Calculated properties

monoclinic ZrO2 [P21/c], Sc on Zr's site next to interstitial H, charge -1, spin 1/2, about C1 symmetry, nucleus: Zr with 7 O at 2.13 to 2.26 Å, with the most spin by PBEsol on HSE06 geometries (remark: not checked against measurements; this charge is never the stable one) -> e²qQ/h (⁹¹Zr) -27.8 MHz